DFT results

amorphous InGaZnO₄ with a low mass density of 4.75 g cm⁻³, O atom (bonded to 1 In, 1 Ga and 1 Zn; 2.91 Å from the defect) at interstitial H (charge -1; as a hydroxyl; nearest metals Zn at 2.4 Å, In at 2.5 Å, Zn at 2.5 Å, Zn at 2.9 Å and Ga at 3.1 Å) | r2SCAN (remark: such values missed their lab check; a learned potential made the glass; metals trap two of the electrons, and in HSE06 such forms are almost never as stable as charge +1) | quadrupole coupling C_Q of ¹⁷O -4.44 MHz | field-gradient asymmetry η 0.66
amorphous mixed oxide of indium, gallium and zinc in the atomic proportions 3:2:1, O atom (bonded to 1 In and 2 Ga; 3.28 Å from the defect) at interstitial H (charge +1; as a hydroxyl; nearest metals Zn at 2.4 Å, Ga at 2.5 Å, In at 2.6 Å, In at 2.9 Å and Ga at 3.0 Å) | r2SCAN (remark: such values missed their lab check; a learned potential made the glass) | quadrupole coupling C_Q of ¹⁷O 5.39 MHz | field-gradient asymmetry η 0.40
amorphous mixed oxide of indium, gallium and zinc in the atomic proportions 2:1:1, O atom (bonded to 2 In and 1 Ga; 3.73 Å from the defect) at an O vacancy (charge 0; the missing O was bonded to 2 In and 1 Ga; nearest metals Ga at 1.6 Å, In at 1.9 Å, In at 2.6 Å, Zn at 2.7 Å and Zn at 2.9 Å) | r2SCAN (remark: such values missed their lab check; a learned potential made the glass) | quadrupole coupling C_Q of ¹⁷O 5.98 MHz | field-gradient asymmetry η 0.49
amorphous oxide of In and Zn in the atomic ratio 5:1, O atom (bonded to 3 In and 1 Zn at 2.12 to 2.29 Å), sample 2, generated by quenching, no defect introduced | LAK on r2SCAN geometries (remark: such values missed their lab check; a learned potential made the glass; the sign means little, as η is near 1) | quadrupole coupling C_Q of ¹⁷O -3.53 MHz
amorphous In-Ga-Zn oxide (In:Ga:Zn = 1:3:2), O atom (bonded to 2 Ga and 1 Zn; 2.72 Å from the defect) at an O vacancy (charge 0; the missing O was bonded to 2 In, 1 Ga and 1 Zn; nearest metals In at 1.8 Å, In at 1.9 Å, Ga at 2.2 Å, Zn at 2.5 Å and Ga at 3.6 Å) | r2SCAN (remark: such values missed their lab check; a learned potential made the glass) | quadrupole coupling C_Q of ¹⁷O -3.33 MHz | field-gradient asymmetry η 0.81
amorphous oxide of In and Zn in the atomic ratio 1:3, O atom (bonded to 4 Zn; 3.34 Å from the defect) at an O vacancy (charge 0; the missing O was bonded to 2 In and 2 Zn; nearest metals Zn at 1.6 Å, Zn at 1.8 Å, In at 1.9 Å, In at 2.8 Å and Zn at 2.9 Å) | LAK on r2SCAN geometries (remark: such values missed their lab check; a learned potential made the glass; the sign means little, as η is near 1) | quadrupole coupling C_Q of ¹⁷O 2.40 MHz
amorphous mixed oxide of indium, gallium and zinc in the atomic proportions 1:1:2, O atom (bonded to 2 In and 2 Zn; 2.39 Å from the defect) at an O vacancy holding one H (charge -1; as H on metal; the missing O was bonded to 1 In and 2 Zn; nearest metals Zn at 1.6 Å, Zn at 1.9 Å, In at 2.0 Å, Zn at 3.0 Å and Zn at 3.1 Å) | r2SCAN (remark: such values missed their lab check; a learned potential made the glass; it may ionize in a larger cell; metals trap two of the electrons, and in HSE06 such forms are almost never as stable as charge +1) | quadrupole coupling C_Q of ¹⁷O -2.23 MHz | field-gradient asymmetry η 0.86
amorphous In-Zn oxide (In:Zn = 1:5), O atom (bonded to 4 Zn; 3.06 Å from the defect) at interstitial H (charge -1; as a hydroxyl; nearest metals Zn at 2.4 Å, Zn at 2.5 Å, Zn at 2.5 Å, Zn at 2.6 Å and Zn at 2.7 Å) | HSE06 on r2SCAN geometries (remark: such values missed their lab check; a learned potential made the glass; metals trap two of the electrons, and in HSE06 such forms are almost never as stable as charge +1; includes a lasting rearrangement of the glass) | quadrupole coupling C_Q of ¹⁷O 1.03 MHz